Calculated properties

crystal & space group & system & functional & remark & result \\
\hline
BiZr4N2S & P-6m2 & - & r2SCAN meta-GGA & - & number of electrons in occupied 6s states per Bi atom 1.6; EF-referenced center of mass of the occupied Bi 6s partial DOS -11.66 eV; number of electrons in occupied 6p states per Bi atom 3.4; EF-referenced center of mass of the occupied Bi 6p partial DOS -3.32 eV; number of electrons in occupied 4d states per Zr atom 2.8; EF-referenced center of mass of the occupied Zr 4d partial DOS -3.14 eV \\
ZrW2B4 & Immm & - & r2SCAN meta-GGA & - & C_abs/V of a small sphere in water (400–700 nm) 14 μm²/μm³; C_abs/V of a small sphere in water (700–1350 nm) 4.5 μm²/μm³ \\
Ti2PdAs2 & P63/mmc, No. 194 & - & r2SCAN meta-GGA & - & number of electrons in occupied 4p states per As atom 3.9; EF-referenced center of mass of the occupied As 4p partial DOS -4.28 eV \\
Sr2Rh3PtBi4 & P-4m2, No. 115 & - & r2SCAN+rVV10 & - & colour parameter L* 73; CIELAB red-green coordinate a* -2; b* coordinate in CIELAB colour space 12; chroma in the CIE L*a*b* colour space 12 \\
CuCo2O4 & I41/amd & - & r2SCAN+U & - & ρ 6.34 g/cm^3 \\
PbZn(SeO4)2 & R-3, No. 148 & - & r2SCAN meta-GGA & - & theoretical minimum vertical gap between the valence and conduction bands 4.09 eV; theoretical Eg^SOC 3.68 eV \\
Rb8PaO6 & R-3 & - & r2SCAN+rVV10 & - & theoretical bandgap 0.00 eV \\
Y3Rh4In4 & Immm, No. 71 & - & r2SCAN meta-GGA & - & In-site Vzz -9.25 ×10²¹ V/m²; electric field gradient asymmetry η at the indium nucleus 0.02; magnitude of the In quadrupole coupling constant 173 MHz; maximum indium nuclear quadrupole resonance (NQR) frequency 28.8 MHz \\
Ca2NiCu & Amm2 & - & r2SCAN meta-GGA & - & free-carrier plasma energy without interband screening 3.92 eV; minimum principal-axis bare plasma energy ħω_p,min 2.83 eV; lowest plasmon energy 7.11 eV; Q_LSP (−ε′/ε″) at 633 nm 0.23; solar absorptance αs (opaque) 41 %; fraction of daylight transmitted by a 10-nm-thick film 33 % \\
Rh2Se3 & R-3c & - & r2SCAN meta-GGA & - & solar absorptance αs (opaque) 48 %; fraction of daylight transmitted by a 10-nm-thick film 18 %; width of the hyperbolic frequency range 0.00 eV; average interband dielectric loss factor ε″ over the 800–2500 nm band 18 \\
RaPt2O6 & P-31m, No. 162 & - & r2SCAN meta-GGA & - & N(EF) 0.088 per eV per atom \\
ordered Cs0.6Li0.4Br & Imm2, No. 44 & - & r2SCAN+rVV10 shifted to the HSE06 gap & - & long-wavelength refractive index 1.73; optical permittivity ε_opt 2.99; refractive index n (λ = 589 nm) 1.76; long-wavelength birefringence 0.001; birefringence at 589 nm 0.001; Abbe number 38 \\
BaSr2IrO5 & Immm & - & r2SCAN meta-GGA & - & number of electrons in occupied 5p states per Ba atom 5.9; normalized first moment of the occupied Ba 5p projected density of states about the VBM -12.51 eV; number of electrons in occupied 5d states per Ir atom 6.7; normalized first moment of the occupied Ir 5d projected density of states about the VBM -3.60 eV; number of electrons in occupied 2p states per O atom 5.1; normalized first moment of the occupied O 2p projected density of states about the VBM -3.40 eV \\
Mg2AuAs & Amm2, No. 38 & - & r2SCAN meta-GGA & - & total DOS at the Fermi energy calculated with SOC 0.26 per eV per atom \\
SrScIrO6 & P312 & - & r2SCAN meta-GGA & - & reflectivity for light of wavelength 450 nm 35 %; reflectivity for light of wavelength 550 nm 32 %; reflectivity for light of wavelength 633 nm 29 %; reflectivity for light of wavelength 650 nm 29 % \\
C32H30N2O8 & P1 & - & r2SCAN+rVV10 & - & formation energy -0.19 eV per atom \\
Ti6PtBi & Pm-3 & - & r2SCAN meta-GGA & - & magnetic moment 0.00 Bohr magnetons per atom \\
Ba8Zr3Sb4O24 & I4/mmm, No. 139 & 121Sb Mössbauer spectrum & r2SCAN meta-GGA & - & average Mössbauer isomer shift (IS) referenced to InSb 7.68 mm/s \\
PmZnSbO & P4/nmm & - & r2SCAN meta-GGA & - & magnitude of the Sb quadrupole coupling constant 64.6 MHz; maximum antimony nuclear quadrupole resonance (NQR) frequency 19.4 MHz; O-site Vzz 0.011 ×10²¹ V/m²; electric field gradient asymmetry η at the oxygen nucleus 0.00; magnitude of the O quadrupole coupling constant 0.0070 MHz; maximum oxygen nuclear quadrupole resonance (NQR) frequency 0.0021 MHz \\
CaLaIn6 & P4/mmm & - & r2SCAN meta-GGA & metallic, and in good metals electrons carry most of the heat & B/G 1.82; longitudinal speed of sound 3.50 km s⁻¹; shear sound velocity 1.97 km s⁻¹; average elastic wave velocity vm 2.19 km s⁻¹; T_Debye 219 K; lower limit of lattice thermal conductivity 0.47 W m-1 K-1 \\
IrPt3Sb8 & R-3, No. 148 & - & r2SCAN meta-GGA & - & imaginary part of the interband dielectric function at 3 eV 23; imaginary part of the interband dielectric function at 5 eV 9.3 \\
Ba3O2Cl2 & C2/m, No. 12 & - & r2SCAN+rVV10 & - & convex hull distance ΔE_hull 59 meV/atom; E_coh 5.03 eV per atom; ρ 4.09 g/cm^3 \\
Nb2Pd8As & Immm, No. 71 & - & r2SCAN meta-GGA & - & number of electrons in occupied 4d states per Nb atom 4.0; EF-referenced center of mass of the occupied Nb 4d partial DOS -3.16 eV; number of electrons in occupied 4d states per Pd atom 9.2; EF-referenced center of mass of the occupied Pd 4d partial DOS -3.71 eV; number of electrons in occupied 4s states per As atom 1.5; EF-referenced center of mass of the occupied As 4s partial DOS -12.85 eV \\
Li2SrCeF8 & I-4, No. 82 & - & r2SCAN shifted to the HSE06 gap & - & E_onset (direct absorption, α = 1/μm) 4.81 eV; theoretical blueshift of the absorption onset from the bandgap 0.01 eV; E_onset (direct absorption, α = 10/μm) 4.86 eV; direct optical absorption coefficient α at λ = 589 nm 0.00 per μm; ideal solar cell efficiency for a 0.5 μm thick absorber with direct absorption only 0.0 % \\